Calculated properties

- Nb2WMo (space group Fm-3m, No. 225): HSEsol average volume per atom 16.2 A^3/atom
- InAlPSb (space group P21/m), -2% biaxial strain in the (001) plane: DFT (LDA) density of states within about 0.2 eV of the Fermi energy 0.340 states/eV per atom